First-principles data

When Ca6Pd2Bi (#71) is calculated with r2SCAN, the per-atom electron population of the occupied Pd(4d) states is 9.7, the EF-referenced center of mass of the occupied Pd 4d partial DOS is -3.00 eV, the per-atom electron population of the occupied Bi(6s) states is 1.9, the EF-referenced center of mass of the occupied Bi 6s partial DOS is -11.04 eV, the per-atom electron population of the occupied Bi(6p) states is 4.8 and the EF-referenced center of mass of the occupied Bi 6p partial DOS is -2.54 eV.
When ordered Hf0.5Zr1.5C (#164) is calculated with r2SCAN, the per-atom electron population of the occupied Hf(5d) states is 2.8, the EF-referenced center of mass of the occupied Hf 5d partial DOS is -2.31 eV, the per-atom electron population of the occupied Zr(4d) states is 2.9, the EF-referenced center of mass of the occupied Zr 4d partial DOS is -2.25 eV, the per-atom electron population of the occupied C(2p) states is 3.3 and the EF-referenced center of mass of the occupied C 2p partial DOS is -3.36 eV.
We ran r2SCAN on CaAuZnGe2 (I-4m2) and found that its per-atom electron population of the occupied Au(5d) states is 9.7, its EF-referenced center of mass of the occupied Au 5d partial DOS is -5.43 eV, its per-atom electron population of the occupied Zn(3d) states is 10, its EF-referenced center of mass of the occupied Zn 3d partial DOS is -7.94 eV, its per-atom electron population of the occupied Ge(4s) states is 1.6 and its EF-referenced center of mass of the occupied Ge 4s partial DOS is -9.21 eV.
When BaCu9Si4 (#140) is calculated with r2SCAN, the per-atom electron population of the occupied Ba(5p) states is 6.0, the EF-referenced center of mass of the occupied Ba 5p partial DOS is -13.03 eV, the per-atom electron population of the occupied Cu(3d) states is 9.7, the EF-referenced center of mass of the occupied Cu 3d partial DOS is -3.60 eV, the per-atom electron population of the occupied Si(3p) states is 3.5 and the EF-referenced center of mass of the occupied Si 3p partial DOS is -3.98 eV.
We ran r2SCAN on Co3Sn4 (#166) and found that its per-atom electron population of the occupied Co(3d) states is 7.9, its EF-referenced center of mass of the occupied Co 3d partial DOS is -1.84 eV, its per-atom electron population of the occupied Sn(5s) states is 1.5, its EF-referenced center of mass of the occupied Sn 5s partial DOS is -7.39 eV, its per-atom electron population of the occupied Sn(5p) states is 2.7 and its EF-referenced center of mass of the occupied Sn 5p partial DOS is -3.40 eV.
When Pd2OCl2 (palladium(II) oxychloride) (#141) is calculated with r2SCAN, the per-atom electron population of the occupied Pd(4d) states is 8.7, the VBM-referenced center of mass of the occupied Pd 4d partial DOS is -1.94 eV, the per-atom electron population of the occupied O(2p) states is 4.8, the VBM-referenced center of mass of the occupied O 2p partial DOS is -5.26 eV, the per-atom electron population of the occupied Cl(3p) states is 5.3 and the VBM-referenced center of mass of the occupied Cl 3p partial DOS is -3.20 eV.
When La2AuSb4 (P-4m2) is calculated with r2SCAN+rVV10, the per-atom electron population of the occupied Sb(5s) states is 1.6, the EF-referenced center of mass of the occupied Sb 5s partial DOS is -9.00 eV, the per-atom electron population of the occupied Sb(5p) states is 3.5 and the EF-referenced center of mass of the occupied Sb 5p partial DOS is -2.28 eV.
We ran r2SCAN on Ca3Ni8Au (R3m) and found that its per-atom electron population of the occupied Ni(3d) states is 9.0, its EF-referenced center of mass of the occupied Ni 3d partial DOS is -1.64 eV, its per-atom electron population of the occupied Au(5d) states is 9.8 and its EF-referenced center of mass of the occupied Au 5d partial DOS is -4.56 eV.
We ran r2SCAN on La2IrAg (#11) and found that its per-atom electron population of the occupied La(5d) states is 2.2, its EF-referenced center of mass of the occupied La 5d partial DOS is -2.25 eV, its per-atom electron population of the occupied La(4f) states is 0.2, its EF-referenced center of mass of the occupied La 4f partial DOS is -2.08 eV, its per-atom electron population of the occupied Ir(5d) states is 8.0 and its EF-referenced center of mass of the occupied Ir 5d partial DOS is -2.57 eV.
We ran r2SCAN on SrRu2Sn2B (#123) and found that its per-atom electron population of the occupied B(2p) states is 2.2 and its EF-referenced center of mass of the occupied B 2p partial DOS is -4.15 eV.
We ran r2SCAN on YScPt4Si2 (#38) and found that its per-atom electron population of the occupied Si(3p) states is 2.9 and its EF-referenced center of mass of the occupied Si 3p partial DOS is -4.63 eV.
When BaIn2O4 (#11) is calculated with r2SCAN, the per-atom electron population of the occupied O(2p) states is 5.1 and the VBM-referenced center of mass of the occupied O 2p partial DOS is -1.50 eV.
We ran r2SCAN on KRaY(BO3)2 (R3m) and found that its per-atom electron population of the occupied O(2p) states is 5.0 and its VBM-referenced center of mass of the occupied O 2p partial DOS is -2.68 eV.
We ran r2SCAN on Ca2MnPd4Ge3 (P-4m2) and found that its per-atom electron population of the occupied Ge(4p) states is 3.2 and its EF-referenced center of mass of the occupied Ge 4p partial DOS is -3.18 eV.
We ran r2SCAN+U on MnRhAsO6 (P-31c) and found that its per-atom electron population of the occupied Mn(3d) states is 4.9, its EF-referenced center of mass of the occupied Mn 3d partial DOS is -3.48 eV, its per-atom electron population of the occupied Rh(4d) states is 6.9, its EF-referenced center of mass of the occupied Rh 4d partial DOS is -3.60 eV, its per-atom electron population of the occupied As(4s) states is 0.7 and its EF-referenced center of mass of the occupied As 4s partial DOS is -10.11 eV.
When PrNiB4 (#139) is calculated with r2SCAN, the per-atom electron population of the occupied Pr(5d) states is 2.0, the EF-referenced center of mass of the occupied Pr 5d partial DOS is -3.83 eV, the per-atom electron population of the occupied Ni(3d) states is 8.7, the EF-referenced center of mass of the occupied Ni 3d partial DOS is -2.57 eV, the per-atom electron population of the occupied B(2p) states is 2.5 and the EF-referenced center of mass of the occupied B 2p partial DOS is -4.57 eV.
We ran r2SCAN on EuGeSbO6 (#149) and found that its per-atom electron population of the occupied O(2p) states is 5.0 and its VBM-referenced center of mass of the occupied O 2p partial DOS is -2.28 eV.
When V5Ru6Pd (#71) is calculated with r2SCAN, the per-atom electron population of the occupied V(3d) states is 3.8, the EF-referenced center of mass of the occupied V 3d partial DOS is -2.74 eV, the per-atom electron population of the occupied Ru(4d) states is 7.3, the EF-referenced center of mass of the occupied Ru 4d partial DOS is -3.29 eV, the per-atom electron population of the occupied Pd(4d) states is 9.2 and the EF-referenced center of mass of the occupied Pd 4d partial DOS is -3.70 eV.
When ordered WMnFeGa0.5Al0.5 (#115) is calculated with r2SCAN, the per-atom electron population of the occupied Ga(4s) states is 1.2, the EF-referenced center of mass of the occupied Ga 4s partial DOS is -7.97 eV, the per-atom electron population of the occupied Ga(4p) states is 2.7, the EF-referenced center of mass of the occupied Ga 4p partial DOS is -3.88 eV, the per-atom electron population of the occupied Al(3p) states is 2.6 and the EF-referenced center of mass of the occupied Al 3p partial DOS is -3.74 eV.
We ran r2SCAN on Ac4Cu3GaO12 (#229) and found that its per-atom electron population of the occupied Cu(3d) states is 8.9, its EF-referenced center of mass of the occupied Cu 3d partial DOS is -3.61 eV, its per-atom electron population of the occupied Ga(4s) states is 0.4, its EF-referenced center of mass of the occupied Ga 4s partial DOS is -6.55 eV, its per-atom electron population of the occupied Ga(4p) states is 0.6 and its EF-referenced center of mass of the occupied Ga 4p partial DOS is -4.47 eV.
We ran r2SCAN on Au2Al2Bi (I4/mmm) and found that its per-atom electron population of the occupied Bi(6p) states is 3.1 and its EF-referenced center of mass of the occupied Bi 6p partial DOS is -3.01 eV.
We ran r2SCAN on LaRhPb (#189) and found that its per-atom electron population of the occupied La(5d) states is 2.1, its EF-referenced center of mass of the occupied La 5d partial DOS is -2.11 eV, its per-atom electron population of the occupied La(4f) states is 0.2, its EF-referenced center of mass of the occupied La 4f partial DOS is -1.45 eV, its per-atom electron population of the occupied Rh(4d) states is 8.4 and its EF-referenced center of mass of the occupied Rh 4d partial DOS is -2.03 eV.
We ran r2SCAN on Zr2Ti5Co2Pd (P4/mbm) and found that its per-atom electron population of the occupied Pd(4d) states is 9.2 and its EF-referenced center of mass of the occupied Pd 4d partial DOS is -4.10 eV.
When Ce2W3O12 (#15) is calculated with r2SCAN+U, the per-atom electron population of the occupied O(2p) states is 4.8 and the VBM-referenced center of mass of the occupied O 2p partial DOS is -4.73 eV.